formula, space group, case, functional, remark, result
KBaPbNbO6, F-43m, -, GGA-PBEsol, without LO-TO splitting, highest Γ-point phonon frequency 788 cm^-1
orthorhombic HfSnO4, "Cmmm, orthorhombic", at p = 7.5 GPa, GGA-PBEsol, -, static dielectric constant κ 16.1